DFT results

[RPBE-D3//r2SCAN+rVV10] SiCl4 on OH-terminated 4H-SiC(0001), all top-layer Si dangling bonds capped by OH, molecularly adsorbed at 1.02 per nm² (remark: not checked against measurements; an idealized termination): Ead (negative values indicate attraction to the surface) = -0.35 eV
[HSE06-D3//r2SCAN+rVV10] C2H2 adsorbed on bare Si(100), with buckled dimers (p(2×2)), coverage 0.85 per nm², intact (remark: the same calculation in r2SCAN+rVV10 missed its lab check): Ead (negative values indicate attraction to the surface) = -3.07 eV
[r2SCAN+rVV10] N2H4 adsorbate on non-crystalline SiO2 with an areal density of 4.1 Si-CH3 groups per nm², molecularly adsorbed at 0.69 per nm² (remark: not checked against measurements; one small patch, and a learned potential made the glass): Ead (negative values indicate attraction to the surface) = -0.53 eV
[rev-vdW-DF2] C2H2 adsorbed on N-terminated ε-TaN(10-11) (remark: this method missed its lab check): adsorption energy, with more negative values meaning stronger binding = -3.64 eV, formation energy referenced to gas-phase CH4 and H2 = 0.86 eV